Simulation summary

A sheet of NbS₂ (isotropic in-plane strain of -1.5%) was studied in r²SCAN, where its DOS within ~0.2 eV of EF equals 0.550 states/eV per atom.